First-principles data

Compound	Space group	System	Method	Remark	Result
OH* → H* + O* on RhAl(110) (Al/Rh-terminated) with 8.9 O/nm² preadsorbed	-	1.01 nm² cell	optB88-vdW//rev-vdW-DF2	not checked against measurements; the surface itself rearranges; the layer rearranges into a higher form than its reference, and a lower one may exist; may include a further rebuilding of the surface	reaction energy for separately adsorbed reactants and products 0.22 eV
Si substituting for Al at the coincidence interface of Al-terminated θ-CuAl2(001) with Ta-terminated WC-type TaN(0001)	-	one solute atom per 1.08 nm², matched at 3:15 surface cells, rotated by 15°, TaN strained by 0.1% and -3.7%	PBEsol	the same calculation in r2SCAN missed its lab check; an idealized interface, with no sites tried inside the TaN; may depend strongly on the coverage; the conductor would break within itself first; the fracture surfaces are metastable	effect of solute on work of separation, per solute atom, Rice-Wang (positive = cohesion-enhancing, negative = embrittling), CuAl2-side fracture surface carrying the solute 0.11 eV
SiH2Cl2 adsorbed on bare InAs(110)	-	coverage 0.64 per nm², intact	rev-vdW-DF2//r2SCAN+rVV10	the same calculation in r2SCAN+rVV10 missed its lab check; at best metastable, as a reacted form is lower in r2SCAN+rVV10	ΔE_ads (negative means binding) -0.43 eV
clean AlN(11-20)	-	reaction N2H4(g) → N2H3* + H* (dissociative adsorption; N2H3 goes to the Al atom and H to the N atom) at two bonded surface atoms (bare Al and bare N), 1.07 nm² cell	r2SCAN+rVV10	-	TS bond length of the new N-Al bond 2.07 Å; TS bond length of the new H-N bond 1.41 Å; TS bond length of the scissile N-H bond 1.22 Å; lower bound on the imaginary barrier frequency ω‡ 1209 cm⁻¹
additional H atom in a-W36Si14N50	-	in one cell, at the highest saddle of the easiest endless path, with nearby atoms N 1.26, W 1.84, N 2.20 Å away	r2SCAN	a learned potential made the glass	partial charge on hydrogen from Bader analysis 0.11 e; rough estimate of the partial volume of hydrogen 1.1 Å3; maximum atomic displacement in the host (occurring for N) 0.19 Å
gas-phase abstraction Mo((CH3)3CN)2Cl2 + CH3 → Mo(CH3C(CH2)(CH3)N)((CH3)3CN)Cl2 + CH4	-	-	PBE0-D3(BJ)//ωB97X-D3(BJ)	the same calculation in ωB97M-V missed its lab check on transition metals' reaction enthalpies; a species has a lower, rearranged form	heat of reaction ΔH at 298 K -12.2 kJ/mol
TaN	P-62m	Hf migration by the vacancy mechanism, on Ta's site, paired with a vacancy of Ta, rich limits set by the pure elements or spontaneous vacancies, ignoring other compounds	r2SCAN	this method missed its lab check; may not be converged with the cell's size; diffusion in real samples may be far faster	Q with thermal equilibrium vacancies (Ta-rich limit) 6.58 eV; Q with thermal equilibrium vacancies (N-rich limit) 3.88 eV
W_Ga defect near the interface between amorphous SiO2 and the amorphous InGaZnO4 beneath it	-	0.3 Å into the amorphous InGaZnO4 from interface 1	HISS	one site in one model; shallow levels aren't counted	thermodynamically stable charge state with EF at the valence band maximum of amorphous InGaZnO4 3 e; charge state of lowest formation energy at the conduction band minimum of amorphous InGaZnO4 1 e
diamond-cubic Ge	Fd-3m	vacancy of Ge next to interstitial F, at the measured lattice, charge +1, Cs symmetry	r2SCAN	the cell may be too small; may depend on the cell's size and k-points	F–Ge bond length at the defect 1.828 Å; total magnetic moment (spin contribution) 0 μ_B
chlorine adatom on osmium (0001)	-	-	PBEsol	not checked against measurements	adatom adsorption energy, E_ads = E(slab+atom) − E(slab) − E(atom) -3.955 eV
unpassivated Si(100) reconstructed into asymmetric dimers with p(2×2) periodicity	-	gain peak (mostly the antisymmetric deformation of CH3 bonded to N) in the infrared difference spectrum (after less before, reacting groups only, field normal to the surface, 20 cm-1 line width) of the step SiMe3(NMe2) → SiMe3* + NMe2*, 1.2 nm² cell	r2SCAN+rVV10	not checked against measurements; the product may have lower forms	IR band strength gained per cell, quoted for a single line with the same peak height 4.2 km/mol
gaseous Si(OEt)	-	name: ethoxosilicon	G0W0@ωB97X-D3(BJ)//ωB97X-D3(BJ)	not checked against measurements	vertical ionization energy from occupied level 7 (counted from the HOMO, degenerate levels as one) 13.9 eV; vertical ionization energy from occupied level 8 (counted from the HOMO, degenerate levels as one) 14.3 eV; vertical ionization energy from occupied level 9 (counted from the HOMO, degenerate levels as one) 15.0 eV; vertical ionization energy from occupied level 10 (counted from the HOMO, degenerate levels as one) 16.5 eV; vertical ionization energy from occupied level 11 (counted from the HOMO, degenerate levels as one) 17.7 eV; vertical ionization energy from occupied level 12 (counted from the HOMO, degenerate levels as one) 21.0 eV
gas-phase dissociation W(CO)5(py)⁻ → W(CO)4(py)⁻ + CO	-	py: pyridine	ωB97M-V//ωB97X-D3(BJ)	not checked against measurements	dissociation energy at 0 K 1.02 eV
the reaction SiH4* → SiH3* + H* on Si-terminated MnP-type RhSi(011) (axes b < a < c) precovered with 8.8 Cl per nm²	-	1.58 nm² cell	r2SCAN+rVV10//rev-vdW-DF2	the same calculation in rev-vdW-DF2 missed its lab check on clean surfaces' barriers; the saddle is mainly another motion than the bond's breaking; it binds differently on the clean surface	change in apparent activation energy relative to the clean surface, both measured from the gas phase 0.44 eV
amorphous gallium-zinc oxide (2:1 Ga:Zn)	-	Ga atom (with a share of the trapped electrons; neighbours O at 1.94, 1.97 and 2.06 Å; nearest metal Zn at 2.44 Å; 3.0 Å from the defect) at interstitial H (charge -1; as a hydroxyl; nearest metals Ga at 2.4 Å, Zn at 2.7 Å, Ga at 2.7 Å, Ga at 3.0 Å and Zn at 3.1 Å)	LAK on r2SCAN geometries	such values missed their lab check; a learned potential made the glass; metals trap two of the electrons	NQCC C_Q for Ga-71 -25.2 MHz; EFG tensor asymmetry 0.77
h-boron nitride	P6_3/mmc	C replacing B neighboring Al replacing B (C_B–Al_B), at the measured lattice, charge 0, C1 symmetry	r2SCAN	-	interatomic distance d_C–N from the defect C, averaged over 2 adjacent N atoms 1.389 Å; total magnetic moment (spin contribution) 1 μ_B
surface reaction Mo(C6H6)2(ads) → Mo(C6H6)(ads) + C6H6(ads) on NH-covered Mo(110) (4.6 NH per nm²)	-	1.75 nm² cell	harmonic transition-state theory on optB88-vdW//rev-vdW-DF2	the same calculation in rev-vdW-DF2 missed its lab check on clean surfaces' barriers; any barrier to entering the layer is left out; the saddle is mainly another motion than the bond's breaking; may be too fast, as any rise to the separated fragments isn't counted	decadic logarithm of the reactive sticking coefficient at 300 °C in the absence of blocking by the layer -1.0
protonolysis reaction Al(NH2)2F(g) + NH3(g) → Al(NH2)3(g) + HF(g)	-	-	collision-limit rate theory on r2SCAN-D4//ωB97X-D3(BJ)	the same calculation in ωB97M-V missed its lab check on rates; no saddle was found, and the real rate may be far lower	log10 rate constant (upper bound, cm3 molecule-1 s-1, 100 °C, high-P limit) -24.4; log10 rate constant (upper bound, cm3 molecule-1 s-1, 200 °C, high-P limit) -21.2; log10 rate constant (upper bound, cm3 molecule-1 s-1, 300 °C, high-P limit) -19.1; log10 rate constant (upper bound, cm3 molecule-1 s-1, 400 °C, high-P limit) -17.6
reactant complex (RC) of the protolysis SiH2FN(CH3)2(g) + HF(g) → SiHF2N(CH3)2(g) + H2(g)	-	singlet	PW6B95-D3(BJ)//ωB97X-D3(BJ)	not checked against measurements	ΔH(298 K) relative to separated reactants -26.3 kJ/mol
one Pt atom filling a single Al vacancy in the top atomic layer of the Al-terminated (100) facet of NiAl	-	-	rev-vdW-DF2	this method missed its lab check on pure metals	segregation energy ΔE_seg referenced to a like site 5.7 Å beneath the surface (negative values favour this site) -1.47 eV
N on Ge's site with added H near the interface of pseudomorphic Si0.5Ge0.5 on Si(001)	-	3.1 Å into the Si0.5Ge0.5 from interface 1	HISS	one site in one model; the passivant doesn't stay bonded at the defect; the same calculation in HSE06 missed its lab check	defect transition level (0/-1) above EV of Si0.5Ge0.5 0.73 eV
amorphous multicomponent oxide with In, Ga and Zn cations in a mole ratio of 5:1:6	-	O atom (bonded to 3 In; 2.86 Å from the defect) at an O vacancy (charge +2; the missing O was bonded to 3 In and 1 Ga; nearest metals In at 2.4 Å, In at 2.5 Å, Ga at 2.6 Å, In at 2.8 Å and Zn at 3.4 Å)	r2SCAN	not checked against measurements; a learned potential made the glass; without the cell's charged background, about 0.2 eV higher per unit of positive charge; with the core hole its sign may differ	initial-state oxygen 1s core-electron binding energy minus its mean value in the film without defects 0.11 eV; O 1s binding energy shift without final-state effects, relative to the same atom in the absence of the defect 0.41 eV
uncovered (110) face of tungsten	-	Si atom (bonded to 2 Cl, and to 4 W of the surface) of intact adsorbed SiH2Cl2, coverage 0.88 per nm²	RPBE ΔSCF on r2SCAN+rVV10 geometries	its lab check passed, but had no case like this; at best metastable, as a reacted form is lower	Si 2p3/2 BE (vs. EF, one-point calibration to experiment) 101.05 eV
gas-phase ligand exchange NiCp(NO) + AlH3 → NiH(NO) + AlH2Cp	-	-	r2SCAN-D4//ωB97X-D3(BJ)	not checked against measurements; spin-contaminated	298 K enthalpy of the transition structure for elementary step 1 of 2 on the singlet PES relative to infinitely separated reactants -16.4 kJ/mol